Simulation summary

1. MoBe12 (space group I4/mmm), (110) facet, terminated by a half layer of Be, with 2 Be and 2 Be beneath: r2SCAN meta-GGA average surface stress (f_xx + f_yy)/2 (positive in tension) 2.3 N/m
2. Be2Ge2AsP3 (space group C2), (11-1) facet, BeP-terminated, with GeP beneath and, on the other side, P-terminated, with BeGe beneath: r2SCAN meta-GGA average surface energy 1.07 J m-2, surface LUMO depth below the bulk conduction band minimum 0.52 eV, average isotropic surface stress (positive = tensile) 0.6 N/m
3. In2V0.75Ti0.25O5 (space group Pna21), disordered solid solution: HSE06 hybrid DFT theoretical band-gap energy 2.15 eV
4. monoclinic ZrO2 (space group P21/c), Sc on Zr's site next to Sc on Zr's site: HSE06 hybrid DFT pairing energy for E_F = E_v + E_g/2 (isolated defects minus complex) -0.15 eV, pairing energy for n-type limit, E_F = E_c (isolated defects minus complex) -0.15 eV, pairing energy for neutral defects (isolated defects minus complex) 1.22 eV
5. ordered Hf0.5Ti0.5O2 (space group P1), neutral V_Hf, Wyckoff position 1a at (0, 0, 0), Hf-rich limit: r2SCAN meta-GGA formation energy 15.27 eV
6. AuSeO3 (space group P-1), V_O, 2i site at (0.27, 0.66, 0.46), in equilibrium with the host's decomposition products: r²SCAN+rVV10 with HSE06 band edges (remark: further charges may be stable) ΔH_f (E_F = E_VBM + E_g/2) 0.95 eV
7. MgHg2Se3 (space group Imm2): r²SCAN+rVV10 with HSE06 band edges p-type doping limit above the VBM 0.07 eV, n-type doping limit (E_CBM − E_F) -0.50 eV
8. scandium orthotantalate (space group Pnc2), Ta_Sc: r²SCAN with HSE06 band edges (remark: further charges may be stable) E(2+/+) - E_VBM 4.31 eV, E_CBM - E(2+/+) 0.93 eV, E(-/2-) - E_VBM 4.91 eV, E_CBM - E(-/2-) 0.33 eV
9. AgCuHgSiSe4 (space group I-4), V_Hg, defect formation energy minimized over growth conditions: r²SCAN with HSE06 band edges (remark: further charges may be stable) ΔH_f (E_F = E_VBM + E_g/2) 1.23 eV
10. ordered NiGe0.25Si0.75 (space group P21/m), (100) facet, terminated by a half layer of Ni, with 2 Si beneath: r2SCAN meta-GGA work function Φ 4.85 eV
11. NaH3Se2O6 (space group P21/c), (10-1) surface, ending in H (out of HO) over O, O (out of HO), O, NaHSe2, O and HO: r2SCAN meta-GGA vertical relaxation of surface hydrogen (negative towards the centre of the slab) -0.51 Å
12. Mg2VN3 (space group Cmc21), Li on Mg's site, in the growth that favours it most: r²SCAN with HSE06 band edges (remark: further charges may be stable) ΔH_f (E_F = E_VBM + E_g/2) 1.44 eV